Calculated properties

Task: estimate the r2SCAN+rVV10 with HSE06 band edges result for C vacancy in Rb2(C6HO4Cl2)2(C6H2O4Cl2)·6H2O [P-1] (site 2i at 0.48 0.1 0.15).
Answer: no. of unpaired e⁻ (charge +1) 1 and no. of unpaired e⁻ (charge 0) 0.00

Q: What does r2SCAN with HSE06 band edges give for a fluorine atom occupying a sulfur lattice site in Ag5KS3 [P-62c] (Wyckoff site 6h, x = 0.09, y = 0.87, z = 0.25, growth conditions giving the lowest defect formation energy)?
A: The formation energy with the Fermi level at midgap is 1.36 eV.

Q: What does r2SCAN+U give for the MnO4Sb2(210) surface [P4_2/mbc] (terminated by half a plane of Mn, with SbO2 beneath)?
A: The μ_loc (topmost Mn atoms) is 3.87 Bohr magnetons.

Q: What does r2SCAN meta-GGA give for the HoSe2(100) surface [P4/nmm] (HoSe2-terminated, with HoSe2 beneath)?
A: The direction-averaged surface stress (tensile positive) is 0.7 N/m.

Task: estimate the r2SCAN+rVV10 result for the cesium hydrogen sulfide(211) surface [I4/m] (H-terminated, with Cs2S2 beneath).
Answer: surface relaxation Δz of the outer H atoms (relative to the slab center, outward positive) 0.10 angstrom

Task: estimate the HSE06 hybrid DFT result for a native germanium interstitial in GeO6Si2 [C2/c] (remark: further charges may be stable).
Answer: transition level (0/2+) above Ev 2.94 eV and transition level (0/2+) below Ec 3.69 eV

Q: What does r2SCAN meta-GGA give for the Fe3GaGe2(10-10) surface [P6/mmm] (terminated by half a plane of FeGa, with Ge beneath)?
A: The μ_loc (topmost Fe atoms) is 2.62 Bohr magnetons.

Task: estimate the r2SCAN+rVV10 with HSE06 band edges result for a fluorine atom occupying a sulfur lattice site in ordered Sb2Se0.75S2.25 [P-1] (2i position, fractional coordinates 0.06, 0.06, 0.38) (remark: further charges may be stable).
Answer: transition level (-/+) above Ev 1.21 eV and transition level (-/+) below Ec 0.47 eV

Task: estimate the r2SCAN meta-GGA result for the Ir2Si2Th(100) surface [P4/nmm] (Ir2Si2Th-terminated, with Ir2Si2Th beneath).
Answer: surface relaxation Δz of the outer Th atoms (relative to the slab center, outward positive) -0.15 angstrom and surface relaxation Δz of the outer Si atoms (relative to the slab center, outward positive) 0.09 angstrom

Task: estimate the HSE06 hybrid DFT result for Se on P's site in SrPTe3 [P21/c].
Answer: transition level (-/+) above Ev 1.19 eV, transition level (-/+) below Ec 0.66 eV, transition level (3-/-) above Ev 1.79 eV and transition level (3-/-) below Ec 0.06 eV

Task: estimate the HSE06 hybrid DFT result for the tetragonal ErLiO2(103) surface (Er-terminated, with O beneath, from the bulk band edges) (remark: 4f levels left out).
Answer: electron affinity χ -1.1 eV

Q: What does r2SCAN meta-GGA give for the Wadsley–Roth Nb9O25V(120) surface (O-terminated, with O, O and O beneath)?
A: The surface relaxation Δz of the outer O atoms (relative to the slab center, outward positive) is 0.19 angstrom.

Q: What does r2SCAN+rVV10 give for the GeInTe2(10-11) surface [R-3m] (terminated by half a plane of Ge, with Te beneath)?
A: The direction-averaged surface stress (tensile positive) is 0.7 N/m.

Task: estimate the r2SCAN+rVV10 with HSE06 band edges result for a nitrogen atom occupying a selenium lattice site in CuLa3Se7Sn [P6_3] (Wyckoff site 2b, x = 1/3, y = 2/3, z = 0.19) (remark: further charges may be stable).
Answer: luminescence band width at 300 K for capture of an electron by the defect with charge 0 0.30 eV

Task: estimate the r2SCAN+rVV10 result for the (101) surface of In3AlSb4 [I-42m] (ending in In over Sb, from the bulk band edges).
Answer: electron affinity χ 4.2 eV

Task: estimate the r2SCAN meta-GGA result for a neutral lanthanum vacancy in Ge6La4Mg7 [C2/m] (4i site at (0.23, 0, 0.11), La-rich conditions).
Answer: formation energy E_f 2.4 eV

Q: What does HSE06 hybrid DFT give for the tetragonal strontium magnesium molybdenum oxide(100) surface (O-terminated, with O beneath, from the bulk band edges)?
A: The IP is 7.2 eV.

Task: estimate the DD-RSH-CAM result for a sulfur vacancy in Ag3S4Ta [P-43m].
Answer: donor level (0/+) above Ev 0.14 eV, donor level (0/+) below Ec 3.58 eV, acceptor level (-/0) above Ev 3.32 eV and acceptor level (-/0) below Ec 0.40 eV

Task: estimate the r2SCAN+rVV10 result for the (10-1) surface of NbS4 [C2/c] (ending in S over 2 S and S, from the bulk band edges).
Answer: IP 4.9 eV

Task: estimate the r2SCAN with HSE06 band edges result for a tellurium atom occupying an arsenic lattice site in rhodium diarsenide [P2_1/c] (4e site at (0.34, 0.63, 0.13), most favorable growth conditions for the defect) (remark: further charges may be stable).
Answer: defect formation energy of the +1 charge state for EF at the valence band edge 0.04 eV and defect formation energy of the 0 charge state for EF at the valence band edge 0.75 eV

Task: estimate the r2SCAN+rVV10 with HSE06 band edges result for a nitrogen atom occupying a selenium lattice site in ordered Mg0.5Zn0.5Se [Pmn2_1] (2a site at (0, 0.87, 0.24)) (remark: further charges may be stable).
Answer: no. of unpaired e⁻ (charge 0) 1 and no. of unpaired e⁻ (charge -1) 0.00

Q: What does r2SCAN meta-GGA give for the (111) surface of NiCo2S4 [Fd-3m] (ending in Co over Ni)?
A: The electron work function is 4.3 eV.

Task: estimate the HSE06 hybrid DFT result for a complex of a hydrogen interstitial defect and an indium atom occupying a zinc lattice site in zinc-blende ZnSe.
Answer: Eb ((In(Zn)–H(i))^2+ formed from In(Zn)^+ + H(i)^+, positive if bound) -0.50 eV and Eb ((In(Zn)–H(i))^0 formed from In(Zn)^+ + H(i)^-, positive if bound) 0.81 eV

Task: estimate the r2SCAN with HSE06 band edges result for an oxygen vacancy in yttrium ultraphosphate [C2/c] (8f (0.08, 0.07, 0.09)) (remark: further charges may be stable).
Answer: no. of unpaired e⁻ (charge +2) 0.00, no. of unpaired e⁻ (charge +1) 1 and no. of unpaired e⁻ (charge 0) 0.00

Task: estimate the r2SCAN with HSE06 band edges result for a carbon atom occupying an oxygen lattice site in scandium tellurate [P4_2/mnm] (Wyckoff position 4f (0.29, 0.29, 0)) (remark: further charges may be stable).
Answer: no. of unpaired e⁻ (charge +4) 0.00, no. of unpaired e⁻ (charge +2) 0.00, no. of unpaired e⁻ (charge +1) 1 and no. of unpaired e⁻ (charge -2) 0.00

Q: What does r2SCAN meta-GGA give for the Chevrel phase CdMo6S8(10-11) surface (terminated by half a plane of Cd, with S beneath)?
A: The direction-averaged surface stress (tensile positive) is -1.1 N/m.

Q: What does r2SCAN+rVV10 give for hafnium tungstate [P-3m1]?
A: The minimum W–O interatomic distance is 1.72 angstrom and the minimum Hf–O interatomic distance is 2.06 angstrom.

Q: What does r2SCAN+U give for the Ag3FeO8V2(001) surface [C2/c] (terminated by half a plane of Ag, with O beneath)?
A: The averaged surface energy E_surf is 0.54 J m-2 and the mean tensile surface stress averaged over in-plane directions is 0.8 N/m.

Q: What does r2SCAN with HSE06 band edges give for an iron atom occupying a titanium lattice site in anatase titanium(IV) oxide (remark: further charges may be stable)?
A: The no. of unpaired e⁻ (charge +1) is 3, the no. of unpaired e⁻ (charge 0) is 4, the no. of unpaired e⁻ (charge -1) is 5 and the no. of unpaired e⁻ (charge -2) is 4.

Q: What does r2SCAN+rVV10 give for the Bi2SbTe3Y6(001) surface [C2/m] (terminated by half a plane of Y, with Bi beneath)?
A: The electron work function is 3.4 eV.

Q: What does r2SCAN with HSE06 band edges give for a germanium vacancy in CdCu2GeS3Te [Cm]?
A: The double donor level (+/2+) above Ev is 0.55 eV and the double donor level (+/2+) below Ec is 0.65 eV.

Q: What does r2SCAN+rVV10 give for the tantalum tetratelluride(110) surface [P4/mcc] (Te-terminated, with Te and Ta beneath)?
A: The electron work function is 4.0 eV.